Calculated properties

compound	space group	functional	result
Al1 Ce3	P2_1/m	r2SCAN	nearest neighbours (Ce–Ce) 2.77 Å; nearest neighbours (Ce–Al) 3.11 Å
Au1 C1 Ti2 Zr1	P4/mmm	r2SCAN	nearest neighbours (Ti–C) 2.10 Å; nearest neighbours (Zr–C) 2.24 Å; nearest neighbours (Zr–Au) 2.97 Å
Ni1 V2	Fmmm	r2SCAN	nearest neighbours (V–Ni) 2.49 Å
Ga5 Hf1 Zn2	C2/m	r2SCAN	nearest neighbours (Zn–Ga) 2.48 Å; nearest neighbours (Hf–Ga) 2.77 Å
As2 Au1 Sn4	P-1	r²SCAN+rVV10	nearest neighbours (Sn–As) 2.74 Å; nearest neighbours (Au–Sn) 2.79 Å
As1 Ba2 Bi1 Eu2 O1	I4mm	r²SCAN+rVV10	nearest neighbours (Eu–O) 2.46 Å; nearest neighbours (Ba–O) 2.73 Å; nearest neighbours (Eu–As) 3.23 Å; nearest neighbours (Eu–Bi) 3.44 Å
Ca1 Cl8 Li2 Np1	P-1	r²SCAN+U	nearest neighbours (Li–Cl) 2.33 Å; nearest neighbours (Np–Cl) 2.58 Å; nearest neighbours (Ca–Cl) 2.68 Å
F5 O1 P1 Rb2	I4mm	r2SCAN	nearest neighbours (P–O) 1.52 Å; nearest neighbours (P–F) 1.68 Å; nearest neighbours (Rb–O) 2.95 Å